[DD-RSH-CAM] alpha-diarsenic triselenide, point defect Rh_As, Wyckoff position 4e, coordinated by 3 Se at 2.42 Å on average (remark: less sure for a partly filled d or f shell; a charge may not be stable): charge-state transition level (+2/0) referenced to the VBM = 0.15 eV, charge-state transition level (+2/0) under the CBM = 2.00 eV, charge-state transition level (-1/-4) referenced to the VBM = 2.05 eV, charge-state transition level (-1/-4) under the CBM = 0.11 eV
[HISS] tetragonal rutile tin(IV) oxide, point defect Cd_Sn, spin magnetic moments of 1 and 0 μB in charge states -1 and -2, respectively (remark: this method missed its lab check): charge-state transition level (-1/-2) referenced to the VBM = 1.86 eV, charge-state transition level (-1/-2) under the CBM = 2.19 eV
[DD-RSH-CAM] wurtzite BeO [P63mc], Er on Be's site (remark: a charge may not be stable; the host's gap may be too wide; this method missed its lab check; 4f levels left out): charge-state transition level (-1/-2) referenced to the VBM = 9.96 eV, charge-state transition level (-1/-2) under the CBM = 1.70 eV, charge-state transition level (-2/-3) referenced to the VBM = 10.18 eV, charge-state transition level (-2/-3) under the CBM = 1.48 eV
[G0W0@r²SCAN + r²SCAN relaxation energies] macedonite (lead(II) titanate), point defect Ag_i (remark: a lower state may be missing; less sure for a partly filled d or f shell; the host's gap is unsure; not converged with the cell's size; not checked against measurements): charge-state transition level (+3/+1) referenced to the VBM = 0.59 eV
[DFT-r2SCAN] diamond cubic Si [Fd-3m], Au on Si's site next to Sn on Si's site, in its lowest form at each charge (remark: the spin is unsure): charge-state transition level (+1/0) referenced to the VBM = 0.18 eV, dε(+1/0)/dP, referenced to the VBM = 0 meV/GPa, pressure coefficient of EC − ε(+1/0) = -18 meV/GPa
[r²SCAN+rVV10 on r²SCAN geometries] an extra Ag atom in amorphous Zn2SiO4, mean over cells' lowest sites (remark: not checked against measurements; a learned potential made the glass; inside a band): charge-state transition level (+2/+1) referenced to the VBM = -0.20 eV
[DFT-HSE06] zincblende zinc monoselenide [No. 216], point defect Bi_Zn (remark: spin-orbit coupling matters here, and is left out; the host's gap may be too narrow): charge-state transition level (+1/0) referenced to the VBM = 2.05 eV, charge-state transition level (+1/0) under the CBM = 0.37 eV
[HISS] wurtzite aluminium nitride, point defect C_Al, spin magnetic moments of 1 and 0 μB in charge states +2 and +1, respectively (remark: this method missed its lab check): charge-state transition level (+2/+1) referenced to the VBM = 0.94 eV, charge-state transition level (+2/+1) under the CBM = 5.67 eV